## an N vacancy near the interface of Al2O3 on Al0.25Ga0.75N(0001), 6.1 Å into the Al0.25Ga0.75N from interface 2, the N face, (000-1), of Al0.25Ga0.75N against Al2O3, at a site bonded to 4 Ga
HISS results
remark: one site in one model; the same calculation in HSE06 missed its lab check
trap energy ET − EV for the +1/-1 transition, with respect to the Al0.25Ga0.75N valence band: 3.97 eV

## aluminum on the silicon site near the interface of SiO2 on polar-face Al0.25Ga0.75N, a-SiO2, 2.4 Å from interface 1 on metal-polar Al0.25Ga0.75N(0001), site with 4 O neighbours
r²SCAN results
remark: one site in one model; one charge is only metastable; the same calculation in HSE06 missed its lab check
trap energy ET − EV for the 0/-1 transition, with respect to the Al0.25Ga0.75N valence band: -0.35 eV

## V_Ga-H complex near the interface of Si3N4 on polar Al0.25Ga0.75N faces, in Al0.25Ga0.75N, 3.2 Å from the metal-polar Al0.25Ga0.75N(0001)/Si3N4 interface (no. 1)
HISS results
remark: one site in one model; the defect moves or rebonds away from this site; includes a wider rearrangement of the stack; a broken-symmetry spin state; the same calculation in HSE06 missed its lab check
trap energy ET − EV for the +4/+1 transition, with respect to the Al0.25Ga0.75N valence band: 0.89 eV